crystal & system & theory & remark & result \\
\hline
Si$_3$H$_8$* → SiH$_3$SiHSiH$_3$* + H* on the Si-terminated tetragonal WSi$_2$(112) surface with 9.6 CO/nm² preadsorbed & slab area 1.24 × 10⁻¹⁴ cm² per cell & harmonic transition-state theory on optB88-vdW//rev-vdW-DF2 & the same calculation in rev-vdW-DF2 missed its lab check on clean surfaces' barriers; the surface itself rearranges; the layer rearranges into a lower form than its reference; the layer has a lower arrangement that the search missed; counts from the reactant's rearranged layer; the top may be too high, as its layer is in a higher form than the reactant's; the search may have missed a lower arrangement of the layer; may include a further rebuilding of the surface; the layer is metastable & decadic logarithm of the forward rate coefficient in s⁻¹ at 200 °C -11.1; decadic logarithm of the forward rate coefficient in s⁻¹ at 300 °C -7.1; decadic logarithm of the forward rate coefficient in s⁻¹ at 400 °C -4.3 \\
the reaction Si2Cl6* → SiCl2SiCl3* + Cl* on Ni-terminated δ-Ni2Si(100) (axes b < a < c) precovered with 22.9 Ni per nm² & 1.05 nm² cell & harmonic transition-state theory on r²SCAN+rVV10//rev-vdW-DF2 & the same calculation in rev-vdW-DF2 missed its lab check on clean surfaces' barriers; may include the slab's own magnetism; the saddle is mainly another motion than the bond's breaking; may be too fast, as any rise to the separated fragments isn't counted & decadic logarithm of the forward rate coefficient in s⁻¹ at 200 °C 11.6; decadic logarithm of the forward rate coefficient in s⁻¹ at 300 °C 11.7; decadic logarithm of the forward rate coefficient in s⁻¹ at 400 °C 11.8; log10 of the reaction probability per gas-surface collision at 300 °C 0.0 \\
Si$_2$Cl$_6$* → SiCl$_2$SiCl$_3$* + Cl* on Si-terminated C54-TiSi$_2$(111) with preadsorbed C$_6$H$_6$ at 1.7 nm⁻² & slab area 1.82 × 10⁻¹⁴ cm² per cell & harmonic transition-state theory on rev-vdW-DF2 & this method missed its lab check on clean surfaces' barriers; may be too fast, as any rise to the separated fragments isn't counted & decadic logarithm of the forward rate coefficient in s⁻¹ at 200 °C 9.0; decadic logarithm of the forward rate coefficient in s⁻¹ at 300 °C 9.6; decadic logarithm of the forward rate coefficient in s⁻¹ at 400 °C 10.0; log10(reaction probability per collision from the gas) at 300 °C, site blocking by the layer ignored -1.6 \\
the reaction AlH(iPr-amd)* → AlH* + iPr-amd* on Al-terminated NiAl(100) & iPr-amd: N,N'-diisopropylacetamidinate & harmonic transition-state theory on r²SCAN+rVV10//rev-vdW-DF2 & the same calculation in rev-vdW-DF2 missed its lab check on barriers; the barrier may be too low, as DFT didn't follow the whole path & decadic logarithm of the forward rate coefficient in s⁻¹ at 200 °C 3.9; decadic logarithm of the forward rate coefficient in s⁻¹ at 300 °C 5.7; decadic logarithm of the forward rate coefficient in s⁻¹ at 400 °C 7.0; log₁₀(k_−1/s⁻¹), reverse step, per site with θ = 1 for each reacting adsorbate, T = 300 °C 1.4 \\
CH$_3$CH$_2$I(ads) → CH$_3$CHI(ads) + H(ads) on Mo(110) at a N(CH$_3$)$_2$ precoverage of 4.5 nm⁻² & slab area 1.12 × 10⁻¹⁴ cm² per cell & harmonic transition-state theory on RPBE//rev-vdW-DF2 & the program warned about an electronic state; the layer rearranges into a higher form than its reference, and a lower one may exist; may be too fast, as any rise to the separated fragments isn't counted; a reactant or product has no intact minimum; further bonds break past the saddle; the reactant is unbound in this method, so this means little & decadic logarithm of the forward rate coefficient in s⁻¹ at 200 °C -14.4; decadic logarithm of the forward rate coefficient in s⁻¹ at 300 °C -9.9; decadic logarithm of the forward rate coefficient in s⁻¹ at 400 °C -6.7 \\
elementary step SiH$_2$F$_2$* → SiHF$_2$* + H* on the Si-terminated (210) surface of HfSi (cell with b < c < a) & - & harmonic transition-state theory on r²SCAN+rVV10//rev-vdW-DF2 & the same calculation in rev-vdW-DF2 missed its lab check on barriers & decadic logarithm of the forward rate coefficient in s⁻¹ at 200 °C 9.9; decadic logarithm of the forward rate coefficient in s⁻¹ at 300 °C 10.7; decadic logarithm of the forward rate coefficient in s⁻¹ at 400 °C 11.2; log₁₀(k_−1/s⁻¹), reverse step, per site with θ = 1 for each reacting adsorbate, T = 300 °C 13.1; log10 of the reaction probability per gas-surface collision at 300 °C 0.0 \\
reaction Cu(P(CH3)3)(acac)* → Cu(CH3C(O)CHC(CH2)O)(P(CH3)3)* + H* on Al-terminated θ-CuAl2(001) precovered with 5.5 C2H5 per nm² & 1.83 nm² cell, acac: acetylacetonate & harmonic transition-state theory on RPBE//rev-vdW-DF2 & the surface itself rearranges; an adsorbed state may be short-lived; it may split as it lands; the layer rearranges into a higher form than its reference, and a lower one may exist; may be too fast, as any rise to the separated fragments isn't counted; the reactant is unbound in this method, so this means little & decadic logarithm of the forward rate coefficient in s⁻¹ at 200 °C -34.6; decadic logarithm of the forward rate coefficient in s⁻¹ at 300 °C -27.1; decadic logarithm of the forward rate coefficient in s⁻¹ at 400 °C -21.7 \\
cyclo[CCH$_2$CH$_2$CHCHCH$_2$CH$_2$CH]* + O* → cyclo[CCCH$_2$CH$_2$CHCHCH$_2$CH$_2$]* + OH* on Ir(100) & - & harmonic transition-state theory on RPBE//rev-vdW-DF2 & - & log10 of the forward reaction rate per site in s⁻¹ at unit coverages and 200 °C 10.6; log10 of the forward reaction rate per site in s⁻¹ at unit coverages and 300 °C 11.0; log10 of the forward reaction rate per site in s⁻¹ at unit coverages and 400 °C 11.4; log₁₀(k_−1/s⁻¹), reverse step, per site with θ = 1 for each reacting adsorbate, T = 300 °C 4.8 \\
splitting of surface-bound SiH$_3$Cl into surface-bound SiH$_2$Cl and H on the Co/Si-terminated (100) face of CoSi already carrying 4.3 PF$_3$ adsorbates per square nanometer & slab area 1.17 × 10⁻¹⁴ cm² per cell & harmonic transition-state theory on optB88-vdW//rev-vdW-DF2 & the same calculation in rev-vdW-DF2 missed its lab check on clean surfaces' barriers; it may split as it lands & decadic logarithm of the forward rate coefficient in s⁻¹ at 200 °C 11.5; decadic logarithm of the forward rate coefficient in s⁻¹ at 300 °C 11.7; decadic logarithm of the forward rate coefficient in s⁻¹ at 400 °C 11.9 \\
reaction Rh(acac)(cod)* → Rh(CH3C(O)CHC(CH2)O)(cod)* + H* on Rh(211) precovered with 5.6 Al per nm² & 1.78 nm² cell, acac: acetylacetonate, cod: 1,5-cyclooctadiene & harmonic transition-state theory on r²SCAN+rVV10//rev-vdW-DF2 & the same calculation in rev-vdW-DF2 missed its lab check on clean surfaces' barriers; it may split as it lands; the slab's lower magnetic state isn't used; may be too fast, as any rise to the separated fragments isn't counted & decadic logarithm of the forward rate coefficient in s⁻¹ at 200 °C 8.4; decadic logarithm of the forward rate coefficient in s⁻¹ at 300 °C 9.2; decadic logarithm of the forward rate coefficient in s⁻¹ at 400 °C 9.8 \\
reaction Mo(CH3C(CH2)(CH3)N)((CH3)3CN)(N(CH3)2)2* → Mo((CH3)3CN)(N(CH3)2)2* + CH3C(CH2)(CH3)N* on Si-terminated Mo5Si3(110) & - & harmonic transition-state theory on RPBE//rev-vdW-DF2 & - & decadic logarithm of the forward rate coefficient in s⁻¹ at 200 °C 13.0; decadic logarithm of the forward rate coefficient in s⁻¹ at 300 °C 13.1; decadic logarithm of the forward rate coefficient in s⁻¹ at 400 °C 13.1; log₁₀(k_−1/s⁻¹), reverse step, per site with θ = 1 for each reacting adsorbate, T = 300 °C -0.9 \\
reaction Ru(PhEt)(chd)* + O* → Ru(PhEt)* + cyclo[CH(O)CH2CH2CHCHCH]* on Ru(10-15) & PhEt: ethylbenzene, chd: 1,3-cyclohexadiene & harmonic transition-state theory on r²SCAN+rVV10//rev-vdW-DF2 & the same calculation in rev-vdW-DF2 missed its lab check on barriers; a bond is so stretched that an adsorbate may be little more than its pieces; an adsorbate's ring lies on the surface, and has nearly left its metal; the saddle is only one stage's, and another may be higher; the barrier may be too low, as DFT didn't follow the whole path; the barrier may be far too high, as the path may not begin at the reactant's lowest pose; the path may not begin at the reactant's pose; DFT didn't follow the whole path; the saddle is mainly another motion than the bond's breaking & log10 of the forward reaction rate per site in s⁻¹ at unit coverages and 200 °C -18.8; log10 of the forward reaction rate per site in s⁻¹ at unit coverages and 300 °C -13.3; log10 of the forward reaction rate per site in s⁻¹ at unit coverages and 400 °C -9.5 \\
the reaction Co(acac)* → Co* + acac* on Co/Si-terminated CoSi2(110) & acac: acetylacetonate & harmonic transition-state theory on RPBE//rev-vdW-DF2 & the barrier may be too low, as DFT didn't follow the whole path & decadic logarithm of the forward rate coefficient in s⁻¹ at 200 °C 5.7; decadic logarithm of the forward rate coefficient in s⁻¹ at 300 °C 6.8; decadic logarithm of the forward rate coefficient in s⁻¹ at 400 °C 7.7; log₁₀(k_−1/s⁻¹), reverse step, per site with θ = 1 for each reacting adsorbate, T = 300 °C 0.4 \\
reaction Hf(N(CH3)2)3(NH3)(Cp)* → Hf(N(CH3)2)2(NH3)(Cp)* + N(CH3)2* on Hf/N-terminated HfN(100) & - & harmonic transition-state theory on RPBE//rev-vdW-DF2 & - & decadic logarithm of the forward rate coefficient in s⁻¹ at 200 °C 5.2; decadic logarithm of the forward rate coefficient in s⁻¹ at 300 °C 6.6; decadic logarithm of the forward rate coefficient in s⁻¹ at 400 °C 7.6; log₁₀(k_−1/s⁻¹), reverse step, per site with θ = 1 for each reacting adsorbate, T = 300 °C -1.4 \\
reaction SiH$_3$Cl* → SiH$_3$* + Cl* on Ru/Si-terminated CsCl-type RuSi(110) with 2.1 trimethylenemethane (tmm) per nm² preadsorbed & 0.97 nm² cell, tmm: trimethylenemethane & harmonic transition-state theory on RPBE//rev-vdW-DF2 & it may split as it lands; the barrier may be too high, as the path starts above the reactants' lowest state; the path may rise further; only an estimate, as no saddle converged & decadic logarithm of the forward rate coefficient in s⁻¹ at 200 °C 3.9; decadic logarithm of the forward rate coefficient in s⁻¹ at 300 °C 5.4; decadic logarithm of the forward rate coefficient in s⁻¹ at 400 °C 6.5 \\
reaction Al(CH$_3$)$_2$* + CuI* → Al(CH$_3$)$_2$I* + Cu* on Al/Cu-terminated η2-CuAl(001) (axes b < c < a) & - & harmonic transition-state theory on RPBE//rev-vdW-DF2 & - & log10 of the forward reaction rate per site in s⁻¹ at unit coverages and 200 °C 4.8; log10 of the forward reaction rate per site in s⁻¹ at unit coverages and 300 °C 6.2; log10 of the forward reaction rate per site in s⁻¹ at unit coverages and 400 °C 7.2; log₁₀(k_−1/s⁻¹), reverse step, per site with θ = 1 for each reacting adsorbate, T = 300 °C 9.0 \\